HfS2Se4TiZr (space group Cm) / optPBE-vdW / cell volume per atom: 24.4 Å³ per atom
Ti3Si3Mo2Ru4 (space group I4/mmm) / DFT-PBEsol / cell volume per atom: 13.6 Å³ per atom